First-principles data

When carborundum (P63mc) (wurtzite structure, in tension along [0001], other stresses relaxed) is calculated with r2SCAN, the interatomic distance of the most elongated Si-C neighbor pair at 12.5% strain in tension is 2.155 Å, the interatomic distance of the most elongated Si-C neighbor pair at 15% strain in tension is 2.239 Å, the interatomic distance of the most elongated Si-C neighbor pair at 16.2% strain in tension is 2.285 Å and the interatomic distance of the most elongated Si-C neighbor pair at 17.5% strain in tension is 2.335 Å.